Simulation summary

According to DFT-PBEsol, Li$_{2}$Nb$_{3}$S$_{6}$Te (Amm2, no. 38) has a ρ$_{calc}$ of 4.431 g cm⁻³, an avg. NN distance r$_{NN}$ of 2.471 Å, an a-axis lattice constant of 8.140 Å, a lattice constant b of 9.873 Å, a lattice parameter c of 5.713 Å and an average distance from the Li site to its 2 nearest neighbors of 2.501 Å.
At the DFT-PBEsol level, CdZn$_{3}$S$_{3}$Se (R3m, no. 160) (under biaxial strain of +2% in the (0001) plane) shows an E$_{strained}$ − E$_{unstrained}$ of 6.636 meV/atom and an average in-plane stress (σ$_{xx}$ + σ$_{yy}$)/2 (tensile > 0) of 2.594 GPa.
At the SCAN level, Hf$_{2}$ZrTiO$_{8}$ (hafnium zirconium titanium oxide) (P2, no. 3) (remark: doubtful: it includes the strain energy of another functional's geometry) shows a formation energy from the elements of -3.7 eV atom⁻¹.
At the DFT-PBE level, Pb$_{2}$SnTiO$_{6}$ (lead tin titanium oxide) (R3m, no. 160) (under biaxial strain of +2% in the (0001) plane) shows an a-axis lattice constant of 5.857 Å, a lattice parameter c of 14.04 Å, a ρ$_{calc}$ of 8.086 g cm⁻³, an avg. NN distance r$_{NN}$ of 2.094 Å, a shortest O nearest-neighbour distance of 1.924 Å and a longest O–neighbour distance in the first coordination sphere of 2.177 Å.